When one Ru atom replacing one Al atom 2.8 Å under the Al-terminated (100) face of RuAl is calculated with r2SCAN+rVV10 on rescaled rev-vdW-DF2 geometries (remark: the same calculation in rev-vdW-DF2 missed its lab check on pure metals; magnetic, but relaxed without spin), the Ru_Al defect formation energy with chemical potentials from solid Ru and solid Al is 2.52 eV.

We ran LDA on SrTiO3 with the perovskite structure ((110) film at +3% biaxial strain, space group Cc, pseudocubic axes a ≤ b, single domain at 0 K and fixed strain) (remark: the same calculation in r2SCAN+rVV10 missed its lab check; the cell is polar, so this may be a frozen ferroelectric's response; omits the quantum motion that keeps real SrTiO3 non-polar) and found that its smallest eigenvalue of the static dielectric tensor is 66.2, its median eigenvalue of the static permittivity tensor εs is 106 and its largest eigenvalue of the static dielectric tensor is 169.

When a Li dopant on a C site in 4H-SiC (4H crystal, defect of charge +3, Li shifted off the k-type C site as in a vacancy-interstitial complex, carrier-phonon scattering omitted, orientation-averaged) is calculated with HSE06 (partly with r2SCAN force constants) + T-matrix and Boltzmann transport (remark: the same calculation in r2SCAN missed its lab check on dopants that give free carriers; the defect's scattering is probably a little low; from a small supercell, whose images affect the defect strongly), the κ_lat(300 K) at a defect concentration of 1×10¹⁷ cm⁻³ is 469 W/mK, the κL at 300 K with 1 × 10¹⁸ defects/cm³ is 448 W/mK, the lattice thermal conductivity at 300 K for a defect concentration of 1 × 10¹⁹ cm⁻³ is 348 W/mK and the κ_latt(300 K) at a defect concentration of 1×10²⁰ cm⁻³ is 175 W/mK.

We ran HSE06+rVV10 on r2SCAN+rVV10 geometries on one tantalum atom on free-standing monolayer 1H-WS2 with a vacancy of one tungsten and all its six sulfur neighbours (remark: the same calculation in r2SCAN+rVV10 missed its lab check; includes a lasting relaxation of the sheet; the empty opening is metastable) and found that its Eb at the lowest-energy site, relative to the free atom (positive = bound) is 9.76 eV, its energy at the top of the pass-through barrier, relative to the atom far from the sheet is -9.37 eV, its most favorable site energy, adatom on the perfect sheet as reference is -7.59 eV and its energy relative to an adatom on the pristine sheet at the transition state for passing through is -7.21 eV.

We ran r2SCAN-D4//ωB97X-D3(BJ) on the gas-phase oxidative addition Rh(MeCp) + HI → RhH(MeCp)I (remark: the same calculation in ωB97M-V missed its lab check on activation energies) and found that its enthalpic barrier at 298 K from infinitely separated reactants along the triplet reaction path is -87.5 kJ mol⁻¹.

When Si(OEt)4 adsorbed on hydroxylated monoclinic HfO2(-111), with 2.3 terminal OH, 2.3 bridging OH and 2.3 H2O per nm² (associative (non-dissociative) adsorption at 0.76 nm⁻²) is calculated with RPBE-D3//r2SCAN+rVV10 (remark: not checked against measurements), the ΔE_ads (negative means binding) is -1.15 eV.

When gaseous IrCl3(OH) (name: trichloro(hydroxo)iridium) is calculated with ωB97M-V without VV10//ωB97X-D3(BJ) (remark: not checked against measurements), the isotropic static electronic polarizability is 15.0 Å³.

When the gas-phase abstraction Si(CH3)3(N(CH3)2) + CH3 → Si(CH3)3(N(CH2)(CH3)) + CH4 is calculated with ωB97M-V//ωB97X-D3(BJ), the ΔH of reaction at 298 K is -61.6 kJ mol⁻¹, the ΔrG(100 °C, 1 bar) is -62.0 kJ mol⁻¹, the ΔrG(200 °C, 1 bar) is -62.1 kJ mol⁻¹, the ΔrG(300 °C, 1 bar) is -62.1 kJ mol⁻¹ and the ΔrG(400 °C, 1 bar) is -62.1 kJ mol⁻¹.

When the conversion of Ga(OH)2(OGaF(OH)(H2O))(H2O) into GaFCl(OH)(H2O) and Ga(OH)3(H2O) by reaction with HCl in water (purely implicit solvation in pure water, undissociated molecules at 1 M) is calculated with r2SCAN-D4/SMD//B3LYP-D4 (remark: checked against only a few measurements), the change in Gibbs energy on reaction at 25 °C is -21.8 kJ mol⁻¹.

When an O atom (bonded to 1 In and 2 Ga at 1.86 to 2.20 Å) in amorphous In-Ga-Zn-O (In:Ga:Zn = 2:2:1) (melt-quench model no. 2, without defects) is calculated with LAK on r2SCAN geometries (remark: such values missed their lab check; a learned potential made the glass; the sign means little, as η is near 1), the ¹⁷O NMR quadrupolar coupling parameter C_Q is -2.30 MHz.

When the WOS + S⁻ channel of DEA to gaseous WOS2 is calculated with r2SCAN-D4//ωB97X-D3(BJ) (remark: not checked against measurements; a ground state's spin is unsure), the thermochemical onset at 0 K is 2.67 eV.

We ran HSE06 on r2SCAN geometries on an O atom (bonded to 2 In and 2 Zn at 1.98 to 2.17 Å) in amorphous In-Zn-O with In:Zn = 1:3 (melt-quench model no. 4, without defects) (remark: such values missed their lab check; a learned potential made the glass) and found that its ¹⁷O NMR quadrupolar coupling parameter C_Q is 1.21 MHz.

When Cl interstitial migration in B1 MgO (path: the lowest for long-range travel, charge +1) is calculated with HSE (remark: not checked against measurements), the ΔP_min, lowest principal value of the transition-state elastic dipole tensor less the orientational average of the ground-state one (P > 0 for expansion) is -10.3 eV, the middle eigenvalue of ΔP = P_saddle − ⟨P_ground state⟩, with ⟨ ⟩ the average over orientations (positive for lattice expansion) is -2.6 eV and the largest eigenvalue of ΔPij = Pij(saddle) − ⟨Pij(ground state)⟩ averaged over orientations (positive for lattice expansion) is 9.8 eV.

When an In atom (bonded to 5 O; 2.85 Å from the defect) at interstitial H (charge +1; as a hydroxyl; nearest metals Zn at 2.4 Å, Zn at 2.4 Å, In at 2.7 Å, In at 2.8 Å and In at 2.8 Å) in amorphous In-Ga-Zn-O (In:Ga:Zn = 2:1:3) is calculated with r²SCAN (remark: such values missed their lab check, which had only other elements; a learned potential made the glass), the ¹¹⁵In nuclear quadrupole coupling constant (C_Q) is -238 MHz and the asymmetry parameter η of the electric field gradient tensor is 0.46.

When an In atom (bonded to 6 O; 3.96 Å from the defect) at an O vacancy (charge +2; the missing O was bonded to 4 In; nearest metals In at 2.2 Å, In at 2.5 Å, In at 2.9 Å, In at 3.0 Å and In at 3.6 Å) in amorphous-phase In2O3 is calculated with r²SCAN (remark: not checked against measurements; a learned potential made the glass; without the cell's charged background, about 0.2 eV higher per unit of positive charge; with the core hole its sign may differ), the initial-state indium 1s core-electron binding energy minus its mean value in the film without defects is -0.03 eV and the ΔEB(In 1s, initial state) with respect to the same site in the defect-free cell is -0.05 eV.

When an O atom (neighbours Ga at 1.89 Å (which has 4 O), Ga at 1.94 Å (4 O), Zn at 2.05 Å (4 O), Zn at 2.12 Å (4 O); 1.91 Å from the defect) at an O vacancy (charge +1; the missing O was bonded to 1 In, 1 Ga and 1 Zn; nearest metals Ga at 1.6 Å, Zn at 1.8 Å, In at 2.0 Å, Zn at 3.4 Å and In at 3.4 Å) in amorphous InGaZnO4 (cooled at 3 K/ps) is calculated with LAK on r2SCAN geometries (remark: not checked against measurements; a learned potential made the glass; this form is never the stable one in HSE06), the one-third of the trace of the ¹⁷O hyperfine tensor is -116 MHz, the ¹⁷O hyperfine tensor eigenvalue closest to zero is -104 MHz, the principal value of A(¹⁷O) with the second-largest magnitude is -104 MHz and the largest-magnitude ¹⁷O A-tensor principal component is -139 MHz.

We ran rev-vdW-DF2//r2SCAN+rVV10 on the ligand transfer F* + Ga(CH3)3 → CH3* + GaF(CH3)2, which hands CH3 to a top Ga atom (originally bonded to 3 F and 2 O) on fluorinated β-Ga2O3(010), with 11.6 F per nm² (1.37 nm² cell) (remark: not checked against measurements; a ligand has nearly transferred in the adsorbed state; the surface is metastable, as it has a lower form) and found that its adsorption energy of the unreacted molecule (negative = exothermic) is -1.11 eV.

We ran r2SCAN+rVV10 on a slab model of the monoclinic Hf0.5Zr0.5O2 (011) surface (P21/c, free-standing, 8 cation layers) (alternate-plane Hf/Zr ordering, with in-plane lattice relaxation, areas of the bulk-truncated slab, bare surfaces) (remark: not checked against measurements) and found that its mean bond length of surface oxygen with 2 cation neighbours is 1.97 Å, its Bader partial charge averaged over surface oxygen atoms bridging 2 cations is -1.21 e, its mean bond length of surface oxygen with 3 cation neighbours is 2.12 Å and its Bader partial charge averaged over surface oxygen atoms bridging 3 cations is -1.32 e.

We ran BEEF-vdW on rescaled rev-vdW-DF2 geometries on a substitutional Ag atom in the top layer of Pd(100) (remark: the same calculation in rev-vdW-DF2 missed its lab check on pure metals) and found that its Ag_Pd defect formation energy with chemical potentials from solid Ag and solid Pd is -0.40 eV and its E_seg (vs. equivalent site 3.9 Å deep, negative when this site is preferred) is -0.34 eV.

We ran r2SCAN+rVV10 on an inhibitor layer of p-toluidine (bound by toluidine → C7H8N* + ½ H2) on bare Mo(110) surface (surface cell area 1.54 nm²) (remark: this method missed its lab check on layers' densities and losses) and found that its reaction energy per additional molecule on increasing the coverage from 0 to 0.7 nm⁻² is -3.72 eV, its reaction energy per additional molecule on increasing the coverage from 0.7 to 1.3 nm⁻² is -3.34 eV, its reaction energy per additional molecule on increasing the coverage from 1.3 to 2 nm⁻² is -2.45 eV and its reaction energy per additional molecule on increasing the coverage from 2 to 2.6 nm⁻² is 0.68 eV.

When an O atom (bonded to 1 Ga and 3 Zn; 3.51 Å from the defect) at interstitial H (charge +1; as a hydroxyl; nearest metals Ga at 2.3 Å, Zn at 2.3 Å, Ga at 2.4 Å, Ga at 2.6 Å and Zn at 2.8 Å) in amorphous Ga-Zn oxide (Ga:Zn = 1:1) is calculated with r²SCAN (remark: not checked against measurements; a learned potential made the glass; without the cell's charged background, about 0.2 eV higher per unit of positive charge; with the core hole its sign may differ), the initial-state oxygen 1s core-electron binding energy minus its mean value in the film without defects is -0.01 eV and the ΔEB(O 1s, initial state) with respect to the same site in the defect-free cell is 0.20 eV.

We ran transition-state theory on r2SCAN+rVV10 on the reaction Si-N + NH3 → Si-NH2 + H-N of one molecule with one Si-N bond in hydrogenated a-SiCN containing 21 atom % H (Si46N32C26H28 supercell) (for a single 1.84 Å bond selected for its low transition-state energy, attacked Si coordinated by 1 N and 3 C, leaving N by 3 Si at 84° and 132° to that bond) (remark: not checked against measurements; the glass is a bond-switching model; this glass's gap and easiest reactions may be those of defects; rough, as the saddle's unstable mode wasn't resolved; no tunnelling or back reaction) and found that its log10 of the rate constant in s⁻¹ from the pre-reaction complex at 400 °C is 10.6, its log10(r/s⁻¹) for the per-bond rate r at 400 °C and an equilibrium gas pressure of 1 bar is 4.0, its log10 of the rate constant in s⁻¹ from the pre-reaction complex at 900 °C is 11.5 and its log10(r/s⁻¹) for the per-bond rate r at 900 °C and an equilibrium gas pressure of 1 bar is 4.2.

When the Σ49 (853)[-111] symmetric tilt grain boundary in diamond-cubic Si is calculated with HSE (remark: not checked against measurements; a lower structure may exist; may not be converged; the cut leaves faces that lie above the crystal's plain ones; may depend on the cell's size), the work of separation of the interface is 2.57 J/m².

We ran PBE0-D3(BJ)//ωB97X-D3(BJ) on the gas-phase dissociation AsH(NH2) → AsH + NH2 (remark: not checked against measurements) and found that its ΔE_diss(0 K) is 2.74 eV.

We ran ωB97M-V//r2SCAN+rVV10 on adsorbed O2 on clean Cu2O(111) (associative (non-dissociative) adsorption at 0.81 nm⁻²) (remark: not checked against measurements) and found that its ΔE_ads (negative means binding) is 0.52 eV.

We ran r2SCAN+rVV10//rev-vdW-DF2 on the CHOH* fragmentation step giving CH* + OH* on a CoSi(100) slab with an Co/Si mixed termination (remark: not checked against measurements; the energy of spin polarization is rev-vdW-DF2's; the slab's lower magnetic state isn't used) and found that its energy of reaction with all species adsorbed separately is -1.19 eV.

We ran rev-vdW-DF2//r2SCAN+rVV10 on the reaction Si* + TaF5(g) → [1 Ta in Si's place, with 1 F adsorbed]* + SiF4(g) at a top Si atom (originally bonded to 4 O) on amorphous SiO2 at a free-OH density of 1.4 nm⁻² (1.45 nm² supercell) (remark: not checked against measurements; one patch of a glass that a learned potential made; the site is in a strained three-membered ring; the surface is metastable, as it has a lower form) and found that its conversion reaction energy is -1.04 eV.

We ran r2SCAN+rVV10 on antipolar orthorhombic (Pbca) ZrO2 with Y on 3.12% of the cation sites, Sc on 3.12% of the cation sites and compensating vacancies on 1.56% of the O sites (stress-free, one quasi-random Zr30YScO63 cell) (remark: not checked against measurements) and found that its energy relative to the polar o-phase (Pca2_1) is -9.6 meV per formula unit.

We ran r2SCAN on HSE06 geometries on interstitial H in wurtzite AlN (charge 0, spin 1/2, about C3v symmetry, nucleus: Al with 4 N at 1.89 to 1.92 Å and 1 H at 1.97 Å, 1.97 Å from the atom with the most spin, mean of 3 alike) (remark: this charge is never the stable one; the isotropic part lacks core polarization) and found that its a_iso(²⁷Al) is -10.2 MHz and its axial hyperfine coupling constant b of ²⁷Al with A∥ = a + 2b is 1.18 MHz.

When the dissociative attachment process e + CCl3Br → Cl + CCl2Br⁻ in the gas phase is calculated with ωB97M-V//ωB97X-D3(BJ) (remark: not checked against measurements), the thermochemical onset at 0 K is 0.83 eV.

When the gas-phase reaction NbCl4 → NbCl3 + Cl is calculated with ωB97M-V//PBE0-D3(BJ) (remark: not checked against measurements), the molar reaction enthalpy at 298 K is 396.1 kJ mol⁻¹.

When an In atom (with a share of the trapped electrons; neighbours O at 2.05, 2.12 and 2.13 Å; nearest metal In at 2.84 Å; 2.87 Å from the defect) at interstitial H (charge -1; as a hydroxyl; nearest metals In at 2.6 Å, In at 2.7 Å, In at 2.8 Å, In at 2.9 Å and In at 3.1 Å) in amorphous In-Ga oxide (In:Ga = 3:1) is calculated with LAK on r2SCAN geometries (remark: such values missed their lab check, which had only other elements; a learned potential made the glass; it may ionize in a larger cell; metals trap two of the electrons, and in HSE06 such forms are almost never as stable as charge +1; the sign means little, as η is near 1), the ¹¹⁵In nuclear quadrupole coupling constant (C_Q) is 196 MHz and the asymmetry parameter η of the electric field gradient tensor is 0.88.